DFT results

r2SCAN+rVV10 run on Sr2Au2Bi intermetallic (space group P4/mbm) finished: volume = 28.0 Å³ per atom
DFT (r2SCAN) run on Fr2KC2O6 (space group C2/m) finished: unscreened plasma energy of free electrons = 0.36 eV, least unscreened plasma energy over polarisations = 0.28 eV, lowest plasmon = 0.29 eV, interband onset = 1.34 eV, width of clear window above plasmon = 1.05 eV, sunlight absorbed by an opaque piece = 92 %